First-principles data

## WMoSe3Te in P3m1, -0.75% uniaxial strain along [11-20]
GLLB-SC results
hole mass (harmonic mean over directions): 1.258 m_e

## rhombohedral Hf3Si3N8 in R-3m, rhombohedral
rev-vdW-DF2 results
hole mass (harmonic mean over directions): 0.667 m_e

## GeSiO4 in F-43m
LDA results
remark: doubtful
hole mass (harmonic mean over directions): 1.905 m_e

## ZrSiC2 in Cm, at 6 GPa
LDA results
remark: doubtful: the gap is so narrow that the bands may be inverted
hole mass (harmonic mean over directions): 1.570 m_e